At the HSE06 level, the V_Zn^{0} defect (11-fold site) in SrAu4Zn6 intermetallic in P-6m2, #187 (33-atom cell) shows a density of states within about 0.4 eV of the Fermi level of 0.305 states/eV per atom. At the PBEsol level, the (100) surface of PbSnSe2 in P4/nmm (8.7 Å film) shows a surface energy of 0.33 J/m². At the PET-OMat-S (machine-learned potential) level, Mg2B in P-3m1 shows an energy of formation of -0.05 eV per atom. At the LDA level, the Hg_Zn defect (next to 6 Cu and 6 Zn) in Cu4Zn5 intermetallic in I4/mmm, #139 (1 in 15) (remark: doubtful: it includes the strain energy of another functional's geometry) shows a substitution energy of 0.28 eV. At the mBEEF level, B2ClF9Ni2 in P1, #1 (far pair) (remark: not the ground state) shows a net spin moment of the cell of 8 μB and a largest spin moment on one atom of 1.804 μB. According to WC, Sc2NbVO8 in Amm2 (remark: doubtful) has a mean electron mass of 1.30 electron masses. At the LDA level, CaGeP2Sn in R3m, #160 (remark: doubtful) shows a refractive index at 589 nm of 4.828. At the PBEsol level, CaF2 in Fm-3m shows a computed widest gap near the Fermi level of 7.247 eV and a computed gap between filled and empty levels of 7.247 eV. Experimentally, it has a band gap of 11.8 eV (indirect).